Simulation summary

compound; symmetry; system; functional; result
scandium copper indium oxide ScCu₂InO₄; P3̄m1; -1% isotropic strain within the (0001) plane; PBE; "strain energy 1.672 meV/atom; mean in-plane normal stress in the tension-positive convention -1.982 GPa"
ordered W₀.₅Mo₀.₅; Cmmm; -; r2SCAN; atomic volume 16 A^3/atom
lanthanum bismuth gallium oxide LaBiGa₂O₆; R3; -; SevenNet-0+D3(BJ) (machine-learned potential); atomic volume 12 A^3/atom
neodymium manganese silicide NdMn₂Si₂; I4/mmm; [001] axis strained uniaxially by +2%; PET-OMat-S (machine-learned potential); "strain energy 2.628 meV/atom; uniaxial stress (+ tensile, − compressive) 2.486 GPa"
vanadyl molybdate; P4/n; -; PBE+U; computed k-mesh bandgap (can be wider than the actual bandgap, values under 0.1 eV given as 0) 2.27 eV
SbTe; P6₃/mmc; starting prototype: NiAs; PET-OMAD-S (machine-learned potential); atomic volume 29 A^3/atom
cadmium diarsenide; I4₁22; +3% isotropic strain within the (001) plane; CHGNet 0.3.0 (machine-learned potential); "strain energy 2.810 meV/atom; mean in-plane normal stress in the tension-positive convention 0.579 GPa"
HfZrC2; R-3m; +1.12% shear strain between [1-100] and [11-20]; PET-OMAD-S (machine-learned potential); "strain energy 0.700 meV/atom; τ 1.613 GPa"